First-principles data

Within r2SCAN+rVV10, NbReSe<sub>2</sub>Te<sub>2</sub> in P3m1, trigonal is found to have an E<sub>form</sub> of -0.37 eV/atom. BaCuGa in P-6m2, hexagonal was studied in SevenNet-l3i5 (machine-learned potential) (remark: doubtful: it relaxed to a cell whose proportions differ from the given one's by over 8%), where its volume per atom equals 27.2 Å³ per atom. Within AM05, Y2NBi in P4/nmm (+2% biaxial strain in the (110) plane) is found to have a volume per atom of 23.6 Å³ per atom. CdAl<sub>4</sub>As<sub>4</sub>Te in R3m, rhombohedral (lattice parameters set to CdAl<sub>4</sub>P<sub>4</sub>Te values) was studied in mBEEF, where its calculated E<sub>g</sub> equals 0.89 eV. Within HISS, Ti3Ge in Pm-3m (remark: doubtful) is found to have a Fermi-surface average of v<sub>F</sub> of 3.253 10⁵ m/s. BeCdHg<sub>3</sub>S<sub>5</sub> in R3m, rhombohedral was studied in HSE06, where its volume per atom equals 23.4 Å³ per atom. Within PBEsol, Ba<sub>3</sub>FeNb<sub>2</sub>O<sub>9</sub> in P-3m1, trigonal is found to have a volume per atom of 13.4 Å³ per atom. BaAuSn in P6<sub>3</sub>/mmc, hexagonal was studied in OFR2, where its E<sub>form</sub> equals -0.73 eV/atom.